Calculated properties

Ti3P(122) surface (space group Pnma) was studied in PBEsol, where its WF equals 3.8 eV. The (122) surface of Zr3P (space group Pnma) was studied in PBEsol, where its WF equals 3.6 eV.